First-principles data

BaAl4Se7 [No. 7]; PBE+D3; formation energy per atom: -1.1 eV atom⁻¹
rutile cobalt difluoride; DFT-PBEsol; formation energy per atom: -1.6 eV atom⁻¹; vs measured: formation enthalpy = -692 kJ/mol (single crystal, 298 K)
trippkeite copper(II) metaarsenite; DFT-PBE; formation energy per atom: -1.0 eV atom⁻¹
K2Cd(CN)4 [Fd-3m]; revPBE+D3; formation energy per atom: 0.0 eV atom⁻¹